GGA-PBEsol predicts that RuCoPtNi (Pmmm) (on the lattice of FeCoPtNi) has an avg. NN distance rNN of 2.543 Å and an average distance from the Ru site to its 12 nearest neighbors of 2.564 Å.
GGA-PBEsol gives MnNbSi2 (P21, no. 4) (uniaxial strain ∥ [010]: +1.6%, transverse dimensions constant) an avg. NN distance rNN of 2.394 Å, a shortest center-to-vertex distance in the Mn coordination polyhedron of 2.299 Å and a longest Mn–X distance (X = first-shell neighbor) of 2.299 Å.